DFT results

compound & space group & theory & result \\
\hline
AlBN2 & P3m1 & WC & volume 8.2 Å³/atom \\
HfCdCu$_2$Se$_2$Te$_2$ & Fmm2 & r2SCAN meta-GGA & frequency of the lowest Γ-point optical mode (negative values denote imaginary frequencies) 40.90 1/cm \\